Simulation summary

According to DFT-r2SCAN, Y3AlO6 (Cmc21) has an average QTAIM atomic volume of Y of 12.4 Å3, an average QTAIM atomic volume of Al of 3.6 Å3 and an average QTAIM atomic volume of O of 14.9 Å3.
At the DFT-r2SCAN level, Nb₃In (P4/mmm, #123) shows an average QTAIM atomic volume of Nb of 17.8 Å3 and an average QTAIM atomic volume of In of 21.9 Å3.
At the DFT-r2SCAN level, La₃AgAu₂ (P4/mmm, #123) shows an average QTAIM atomic volume of La of 23.4 Å3, an average QTAIM atomic volume of Ag of 30.1 Å3 and an average QTAIM atomic volume of Au of 31.2 Å3.
At the DFT-r2SCAN level, Ba₂Zn₃In (Fmmm, #69) shows an average QTAIM atomic volume of Ba of 30.4 Å3, an average QTAIM atomic volume of Zn of 28.0 Å3 and an average QTAIM atomic volume of In of 37.7 Å3.
At the DFT-r2SCAN level, BaCuTeF (P4/nmm) shows an average QTAIM atomic volume of Ba of 25.0 Å3, an average QTAIM atomic volume of Cu of 15.7 Å3, an average QTAIM atomic volume of Te of 36.2 Å3 and an average QTAIM atomic volume of F of 15.1 Å3.
At the DFT-r2SCAN level, HfNiGa (P6̄2c, #190) shows an average QTAIM atomic volume of Hf of 13.7 Å3, an average QTAIM atomic volume of Ni of 16.0 Å3 and an average QTAIM atomic volume of Ga of 15.8 Å3.
According to r2SCAN+rVV10, Cs₂Hg₃Br₈ (Cm, #8) has an average QTAIM atomic volume of Cs of 38.7 Å3, an average QTAIM atomic volume of Hg of 26.0 Å3 and an average QTAIM atomic volume of Br of 38.6 Å3.
At the r2SCAN+rVV10 level, C₁₄H₈Fe₂N₂O₈Se₂ (P2₁, #4) shows an average QTAIM atomic volume of N of 9.2 Å3, an average QTAIM atomic volume of H of 5.6 Å3, an average QTAIM atomic volume of Fe of 9.9 Å3, an average QTAIM atomic volume of C of 9.9 Å3, an average QTAIM atomic volume of O of 18.7 Å3 and an average QTAIM atomic volume of Se of 27.6 Å3.
According to DFT-r2SCAN, Ba₄Al₃Si (Pmm2, #25) has an average QTAIM atomic volume of Ba of 34.0 Å3, an average QTAIM atomic volume of Al of 38.1 Å3 and an average QTAIM atomic volume of Si of 43.1 Å3.
According to DFT-r2SCAN, ZrPtZn₃ (P2₁/m, #11) has an average QTAIM atomic volume of Zr of 14.9 Å3, an average QTAIM atomic volume of Pt of 20.8 Å3 and an average QTAIM atomic volume of Zn of 14.3 Å3.
According to DFT-r2SCAN, La₄PdCu (P4/mcc, #124) has an average QTAIM atomic volume of La of 30.4 Å3, an average QTAIM atomic volume of Pd of 27.7 Å3 and an average QTAIM atomic volume of Cu of 25.3 Å3.
At the DFT-r2SCAN level, Ba₂Ir₂Ga₅ (P4/mmm, #123) shows an average QTAIM atomic volume of Ba of 30.0 Å3, an average QTAIM atomic volume of Ir of 30.8 Å3 and an average QTAIM atomic volume of Ga of 22.5 Å3.
According to DFT-r2SCAN, Na₄Mn₃TaS₈ (R3̄m, #166) has an average QTAIM atomic volume of Na of 9.0 Å3, an average QTAIM atomic volume of Mn of 11.0 Å3, an average QTAIM atomic volume of Ta of 12.1 Å3 and an average QTAIM atomic volume of S of 28.2 Å3.
According to DFT-r2SCAN, Pd₈Al₂Se (C2/m, #12) has an average QTAIM atomic volume of Pd of 17.5 Å3, an average QTAIM atomic volume of Al of 5.7 Å3 and an average QTAIM atomic volume of Se of 15.9 Å3.
According to DFT-r2SCAN, BaNi₅Sb₂ (Immm, #71) has an average QTAIM atomic volume of Ba of 23.3 Å3, an average QTAIM atomic volume of Ni of 14.1 Å3 and an average QTAIM atomic volume of Sb of 22.5 Å3.
According to r2SCAN+rVV10, C₁₆H₁₄N₂O₂ (P1̄, #2) has an average QTAIM atomic volume of C of 9.9 Å3, an average QTAIM atomic volume of H of 5.7 Å3, an average QTAIM atomic volume of O of 16.8 Å3 and an average QTAIM atomic volume of N of 14.0 Å3.
According to r2SCAN+rVV10, ZnSeO₃·H₂O (P2₁/c, #14) has an average QTAIM atomic volume of Zn of 8.9 Å3, an average QTAIM atomic volume of H of 1.7 Å3, an average QTAIM atomic volume of Se of 15.6 Å3 and an average QTAIM atomic volume of O of 14.3 Å3.
According to DFT-r2SCAN, Y₂ZnSn (P2₁/m, #11) has an average QTAIM atomic volume of Y of 18.5 Å3, an average QTAIM atomic volume of Zn of 28.5 Å3 and an average QTAIM atomic volume of Sn of 37.6 Å3.
At the DFT-r2SCAN level, V₂CrMn₃ (P4/mmm, #123) shows an average QTAIM atomic volume of V of 11.9 Å3, an average QTAIM atomic volume of Cr of 13.5 Å3 and an average QTAIM atomic volume of Mn of 14.9 Å3.
At the DFT-r2SCAN level, Y3BS6 (Cmc21) shows an average QTAIM atomic volume of Y of 14.7 Å3, an average QTAIM atomic volume of B of 4.2 Å3 and an average QTAIM atomic volume of S of 27.9 Å3.
At the DFT-r2SCAN level, ordered Ba₀.₂Ca₀.₈Au (P4/mmm, #123) shows an average QTAIM atomic volume of Ba of 26.1 Å3, an average QTAIM atomic volume of Ca of 13.9 Å3 and an average QTAIM atomic volume of Au of 33.5 Å3.
According to DFT-r2SCAN, Sr₃(BH₄)₃(BO₃) (Cmc2₁, #36) has an average QTAIM atomic volume of Sr of 17.8 Å3, an average QTAIM atomic volume of H of 10.3 Å3, an average QTAIM atomic volume of B of 3.3 Å3 and an average QTAIM atomic volume of O of 16.7 Å3.
At the r2SCAN+rVV10 level, C₁₇H₁₇BrO₅ (P2₁, #4) shows an average QTAIM atomic volume of C of 8.7 Å3, an average QTAIM atomic volume of H of 6.3 Å3, an average QTAIM atomic volume of O of 16.0 Å3 and an average QTAIM atomic volume of Br of 35.9 Å3.
At the r2SCAN+U+rVV10 level, Tl₂VCl₄ (I4/mmm, #139) shows an average QTAIM atomic volume of Tl of 31.6 Å3, an average QTAIM atomic volume of V of 10.9 Å3 and an average QTAIM atomic volume of Cl of 28.5 Å3.
According to DFT-r2SCAN, RbCu₃S₂ (C2/m, #12) has an average QTAIM atomic volume of Rb of 26.0 Å3, an average QTAIM atomic volume of Cu of 12.8 Å3 and an average QTAIM atomic volume of S of 23.6 Å3.
According to r2SCAN+rVV10, Tl₂SiSe₃ (P1̄, #2) has an average QTAIM atomic volume of Tl of 31.1 Å3, an average QTAIM atomic volume of Si of 8.3 Å3 and an average QTAIM atomic volume of Se of 33.6 Å3.
At the DFT-r2SCAN level, Sr₃MgIn (Cmcm, #63) shows an average QTAIM atomic volume of Sr of 28.0 Å3, an average QTAIM atomic volume of Mg of 49.3 Å3 and an average QTAIM atomic volume of In of 60.7 Å3.
According to r2SCAN+rVV10, KLiSrCl₄ (P2₁/m, #11) has an average QTAIM atomic volume of K of 21.8 Å3, an average QTAIM atomic volume of Li of 3.3 Å3, an average QTAIM atomic volume of Sr of 18.7 Å3 and an average QTAIM atomic volume of Cl of 34.5 Å3.
According to r2SCAN+rVV10, C₁₀H₁₄N₂O₂S (P1̄, #2) has an average QTAIM atomic volume of C of 10.6 Å3, an average QTAIM atomic volume of H of 6.4 Å3, an average QTAIM atomic volume of O of 18.1 Å3, an average QTAIM atomic volume of N of 13.7 Å3 and an average QTAIM atomic volume of S of 5.7 Å3.
According to r2SCAN+rVV10, BiSn₄Te₅ (I4/m, #87) has an average QTAIM atomic volume of Bi of 29.3 Å3, an average QTAIM atomic volume of Sn of 26.2 Å3 and an average QTAIM atomic volume of Te of 37.1 Å3.
At the DFT-r2SCAN level, ZrPtZn₅ (P4/mmm, #123) shows an average QTAIM atomic volume of Zr of 14.7 Å3, an average QTAIM atomic volume of Pt of 22.6 Å3 and an average QTAIM atomic volume of Zn of 15.8 Å3.
At the r2SCAN+U level, RaPuO₄(OH)·H₂O (P1̄, #2) shows an average QTAIM atomic volume of Ra of 27.9 Å3, an average QTAIM atomic volume of Pu of 13.6 Å3, an average QTAIM atomic volume of O of 16.5 Å3 and an average QTAIM atomic volume of H of 2.2 Å3.